DFT results

Crystal	Symmetry	System	Method	Remark	Result
CaF4Hg	P4/mmm	periodic 1/1 multilayer	DFT-PBEsol	doubtful	hole eff. mass (directional harmonic avg.) 4.734 m0
Ag3FrP2Rb2	R-3m	-	MS2	-	hole eff. mass (directional harmonic avg.) 0.597 m0
KNa2O4Sb	I-42m	-	DFT-PBEsol	doubtful	hole eff. mass (directional harmonic avg.) 4.329 m0
ZrRuAl2	F-43m	-	SCAN+rVV10	-	hole eff. mass (directional harmonic avg.) 0.416 m0
CsCuSe2Zn	Cmme	-	DFT-r2SCAN	doubtful	hole eff. mass (directional harmonic avg.) 1.324 m0
BeS3TeZn3	R3m	-	DFT-PBEsol	-	hole eff. mass (directional harmonic avg.) 0.379 m0; GH 35.32 GPa; Young's modulus (Voigt–Reuss–Hill average) 91.12 GPa; C11 125.2 GPa; C12 47.87 GPa
Hf2N2Te	Immm	-	DFT-r2SCAN	doubtful: two programs disagree under PBEsol	hole eff. mass (directional harmonic avg.) 0.668 m0
Ba2CaV2O8	R-3m	-	DFT-r2SCAN	doubtful	hole eff. mass (directional harmonic avg.) 3.113 m0
CdPb2I6	C2/m	-	r2SCAN+rVV10	-	hole eff. mass (directional harmonic avg.) 0.808 m0
Ca3Hf2O9Pb	P-3m1	-	DFT-r2SCAN	-	hole eff. mass (directional harmonic avg.) 1.412 m0
RbOsF6	R-3m	-	DFT-PBEsol	doubtful	hole eff. mass (directional harmonic avg.) 7.300 m0
Ag2SnSe2Te	Cmc21	-	mBJ	-	hole eff. mass (directional harmonic avg.) 0.277 m0
TiSn2S3Se3	P3m1	-	r2SCAN+D3(BJ)	-	hole eff. mass (directional harmonic avg.) 0.220 m0
CHf2N4	P-3m1	-	DFT-PBEsol	-	hole eff. mass (directional harmonic avg.) 1.323 m0; GH 32.58 GPa; Young's modulus (Voigt–Reuss–Hill average) 92.08 GPa; C11 232.8 GPa; C12 163.7 GPa
Sc5AgS8	F-43m	-	TASK	-	hole eff. mass (directional harmonic avg.) 0.922 m0
CsLiSe	P4/nmm	-	DFT-PBEsol	-	hole eff. mass (directional harmonic avg.) 0.920 m0; GH 12.94 GPa; Young's modulus (Voigt–Reuss–Hill average) 32.10 GPa; C11 41.16 GPa; C12 10.27 GPa